| formula | case | theory | remark | result |
|---|---|---|---|---|
| SiCl2 on bare NiSi(010), Miller indices referred to the Pnma cell with b as the short axis | undissociated, 0.89 molecules/nm² | r2SCAN+rVV10 | the thin slab distorts; the surface is metastable, as it has a lower form; at best metastable, as a reacted form is lower in r2SCAN+rVV10 | shortest bond from adsorbate Cl to surface Ni 2.47 Å; shortest bond from adsorbate Si to surface Si 2.32 Å; largest change in Si-Cl bond length on adsorption 0.070 Å |
| HCl adsorbed on Ni(111) | - | rev-vdW-DF2 | - | shortest bond from adsorbate Cl to surface Ni 2.56 Å; Cl-H bond length within the adsorbate 1.31 Å |